splitting of Al(CH3)2* into co-products Al(CH3)* and CH3* on the (211) face of rhodium; r2SCAN+rVV10//rev-vdW-DF2 (remark: the same calculation in rev-vdW-DF2 missed its lab check; the slab's lower magnetic state isn't used); activation barrier relative to the adsorbed reactant: 0.05 eV
dissociation of adsorbed CH3CHCHCH2 into adsorbed CH2CHCHCH2 and H on Ir(211); RPBE//rev-vdW-DF2; activation barrier relative to the adsorbed reactant: 0.48 eV
fragmentation of adsorbed Al(C2H5)I into AlI and C2H5 adspecies on Al-terminated Al3Ti(110); rev-vdW-DF2 (remark: this method missed its lab check; the top lies below the separated reactants or products); activation barrier relative to the adsorbed reactant: 0.43 eV
reaction Ru(cyclo[C(C(CH3)2)CHCHC(CH3)CHCH])* → Ru* + cyclo[C(C(CH3)2)CHCHC(CH3)CHCH]* on Ru(10-11); optB88-vdW//rev-vdW-DF2 (remark: the same calculation in rev-vdW-DF2 missed its lab check); activation barrier relative to the adsorbed reactant: 1.22 eV